First-principles data

crystal	system	functional	remark	log10 of the equilibrium fractional coverage of the molecular (non-dissociated) precursor state at 250 °C, ignoring its reactions
methylated amorphous SiO₂ with 2.8 Si-CH₃/nm² and 1.4 OH/nm² (model of SiOCH)	H2 adsorbed on a full inhibitor layer of HCOOH (bound by HCOOH + OH* → CHO2* + H2O; 1.4 per nm²), 1.45 nm² surface unit cell, gas-phase pressure of 10 Pa	transition-state theory on r2SCAN+rVV10	this method missed its lab check on layers' densities and losses; one patch of a glass that a learned potential made; the slab may have a lower form	-7.1